Calculated properties

DD-RSH-CAM run on Y3Al5O12 garnet, Pb(Al), Wyckoff 16a site, 6-fold coordinated by O, mean neighbour distance 1.92 Å (remark: spin-orbit coupling matters here, and is left out; the host's gap may be too wide; this method missed its lab check) finished: ε(+/−) − Ev = 5.08 eV, Ec − ε(+/−) = 3.00 eV
r2SCAN meta-GGA run on O at an interstitial site in amorphous In-Zn oxide (In:Zn = 2:1 at. ratio), site-averaged value (remark: a learned potential made the glass; not checked against measurements; it may sooner change its charge at most sites; a lower hop is often missed) finished: lowest single-hop barrier (charge -2, the spare oxide ion moves on) = 0.96 eV, lowest single-hop barrier (charge 0, the O-O bond passes to another pair of O) = 1.00 eV
r2SCAN meta-GGA run on amorphous mixed oxide of indium, gallium and zinc in the atomic proportions 2:1:3, Zn atom (bonded to 4 O; 3.73 Å from the defect) (the higher in coupling of 2 such) at interstitial H (charge -1; as H on metal; nearest metals Ga at 1.6 Å, In at 1.9 Å, Zn at 2.7 Å, Zn at 3.0 Å and Ga at 3.2 Å) (remark: such values missed their lab check; a learned potential made the glass; usually not the lowest form at this charge) finished: ⁶⁷Zn quadrupolar coupling constant C_Q = 23.5 MHz, asymmetry parameter η of the electric field gradient tensor = 0.31
r²SCAN ΔSCF on HSE06 geometries run on As-terminated In0.5Ga0.5As(001)/Al2O3 heterostructure, As atom (bonded to 1 Al at 2.47 Å, 1 Ga at 2.53 Å, 1 As at 2.54 Å and 1 In at 2.73 Å; 2.5 Å from the defect's centre; 1.3 Å into the In0.5Ga0.5As from the interface) at an As dangling bond (backed by one Al, one Ga and one In) (charge +1; 1.1 Å into the In0.5Ga0.5As from the interface) in a stack (remark: atoms' shifts narrowly missed their lab check; one small model of the interface; the alloy is an ordered stand-in; a final state kept from drawing electrons into an empty level) finished: EB(As 3d, with defect) − EB(As 3d, same atom without defect) = 1.06 eV
PBEsol ΔSCF on r²SCAN+rVV10 geometries run on α-Al2O3 (0001) (hydroxylated, bridging OH: 15.3 nm⁻²), C atom (in C2H7NSi; bonded to 3 H and N; one of 2 alike) of the adsorbed product of the step O-H* + O-SiH(NMe2)2* → (O)2SiH(NMe2)* + HNMe2 (earlier: SiH(NMe2)3 binds at O-H and loses NMe2 as HNMe2), at a coverage of 0.73/nm² (remark: not checked against measurements; the product may have lower forms) finished: C 1s core-level shift (CLS) referenced to C with 3 H and one N as bonded neighbors in the free tris(dimethylamino)silane (3DMAS) molecule = -1.39 eV
HSE06 on r²SCAN geometries run on rearranged amorphous SiO2 with OH, then modified by replacing OH with Cl (0.7 per nm²), recoil ejection of Cl from the surface, Cl knocked outward at 0° to the surface normal, starting 0.81 Å below the highest atom, 1 Cl-Si bond to the substrate, 1.45 nm² supercell at 0 K (remark: not checked against measurements; a learned potential made the glass) finished: unrelaxed removal energy of neutral Cl (all atoms fixed) = 5.02 eV
HSE06 hybrid DFT run on wurtzite AlN in P63mc, Be on Al's site next to Zr on Al's site, charge +1, spin 1/2, about C1 symmetry, nucleus: Be with 3 N at 1.68 to 1.72 Å, part of the defect, 2.61 Å from the atom with the most spin finished: principal hyperfine value of Be-9, smallest in magnitude = -0.03 MHz, ⁹Be hyperfine tensor principal value intermediate in absolute size = 1.65 MHz, ⁹Be hyperfine tensor principal value of greatest absolute size = 1.71 MHz
rev-vdW-DF2 run on NbBr5 adsorbed on Si-terminated NbSi2(10-12) precovered with 3.3 N(CH3)2 per nm², 1.53 nm² cell (remark: this method missed its lab check on clean surfaces; the layer rearranges into a higher form than its reference, and a lower one may exist; it may split as it lands; the search may have missed a lower arrangement of the layer) finished: adsorption energy, with more negative values meaning stronger binding = -1.50 eV